{"compound": "cyclo[CCCH2CH2CHCHCH2CH] adsorbed on Ru(0001)", "method": "RPBE//rev-vdW-DF2", "remark": "the same calculation in rev-vdW-DF2 missed its lab check", "formation energy (reference species: CH4(g), H2(g)) [eV]": 9.57}
{"compound": "adsorbed Al atom on Mo(111)", "method": "optB88-vdW//rev-vdW-DF2", "remark": "the same calculation in rev-vdW-DF2 missed its lab check", "formation energy with solid elemental Al as reference [eV]": -1.38}
{"compound": "an interstitial H2 molecule in amorphous InGaZnO4 (cooled at 270 K/ps)", "system": "mean over sites beside voids, Fermi level at the conduction band minimum, against H2 gas", "method": "r2SCAN", "remark": "a learned potential made the glass; not checked against measurements", "ΔEf of undissociated H2 in the 0 charge state [eV]": 0.04}
{"compound": "CCH2CH2CCCH2CHC on O/Ir(211) at an O precoverage of 3.7 atoms/nm²", "system": "1.09 nm² cell", "method": "rev-vdW-DF2", "remark": "this method missed its lab check on clean surfaces; the layer rearranges into a higher form than its reference, and a lower one may exist", "formation energy (reference species: CH4(g), H2(g)) [eV]": 7.58, "shift in adsorption energy vs. the clean surface (positive if weaker) [eV]": 1.53}
{"compound": "CH3CH on Rh(111)", "method": "RPBE//rev-vdW-DF2", "remark": "the same calculation in rev-vdW-DF2 missed its lab check; some starts fell apart, so it may be short-lived", "formation energy (reference species: CH4(g), H2(g)) [eV]": 1.91}